Formula	Symmetry	System	Method	Remark	Result	expt.
NbPtZn	P-6m2	-	HSE06	-	volume 15 Å³ per atom	-
In$_4$P$_2$BiSb	P3m1	-	HSE06	-	lowest zone-center optical phonon frequency (negative if imaginary) 24.95 1/cm	-
GeSi$_2$	I-4m2	(001) in-plane biaxial strain of -3%	r²SCAN	without LO-TO splitting	highest phonon wavenumber at q = 0 (without LO–TO splitting) 510 1/cm	-
ZrZn2	P-62m	-	SCAN+rVV10	-	enthalpy of formation -0.4 eV/atom	ZrZn2 (Fd-3m): formation enthalpy = -148 kJ/mol, or -0.512 eV/atom (298 K)